Calculated properties

Within r2SCAN+D4, orthorhombic BiBr<sub>3</sub> (bismuth bromide) in Immm, orthorhombic is found to have a total magnetic moment per atom of 0.00 μB/atom.
trigonal GaZnON in P3m1, trigonal was studied in r2SCAN+rVV10, where its E<sub>f</sub> equals -1.20 eV/atom.
Within rev-vdW-DF2, tetragonal ThSbTe in P4/nmm, tetragonal is found to have a calculated density of 8.96 g/cm^3, an energy relative to competing phases of -53 meV per atom and a density of states at the Fermi level of 0.49 per eV per atom.
Within r2SCAN, harmonic, orthorhombic ScNiSi<sub>2</sub> (scandium nickel silicide) in Cmcm, orthorhombic (element: Ni) is found to have a lowest optical phonon frequency ω<sub>opt</sub>(Γ) in r2SCAN (< 0 if imaginary) of 129 1/cm, a r2SCAN wavenumber of the highest optical mode at Γ excluding the non-analytical term of 482 1/cm, a r2SCAN frequency of the softest cell-doubling mode (imaginary shown as negative) of 62 1/cm, a softest unstable phonon frequency calculated with the r2SCAN functional (negative, or 0 if there is none) of 0 1/cm, a highest frequency in the r²SCAN phonon dispersion of 482 1/cm and a r²SCAN mean phonon frequency of 256 1/cm.
Within r2SCAN, rhombohedral SrZr<sub>3</sub>N<sub>4</sub> (strontium zirconium nitride) in R-3m, rhombohedral is found to have a calculated density of 6.55 g/cm^3, a cohesive energy of the solid of 6.51 eV/atom and a density of states at the Fermi level of 0.21 per eV per atom.
tetragonal SrCu<sub>2</sub>As<sub>2</sub> (strontium copper arsenide) in I4/mmm, tetragonal was studied in r2SCAN, where its calculated density equals 6.39 g/cm^3, its energy relative to competing phases equals 11 meV per atom, its cohesive energy of the solid equals 3.66 eV/atom and its density of states at the Fermi level equals 0.33 per eV per atom.
ThTe2 in P4/nmm was studied in r2SCAN+rVV10, where its volume per atom equals 32.3 Å^3/atom.
Within r2SCAN+rVV10, hexagonal Hg<sub>3</sub>I (mercury iodide) in P-62m, hexagonal is found to have an E<sub>f</sub> of 0.00 eV/atom.